DFT results

According to r2SCAN molecular dynamics, one impact of a neutral 4 eV Xe atom on bare Pt(111) surface (incident at 45° from the normal, on a line that passes 0.92 Å from Pt at the top and 1.05 Å from Pt at the top, slab at 0 K) (remark: one trajectory, not a mean) has a max. Xe depth relative to the highest host atom (positive below, negative above) of -2.06 Å, a minimum projectile–Pt separation during the impact of 2.24 Å and a highest recoil energy among the slab's platinum atoms of 0.98 eV.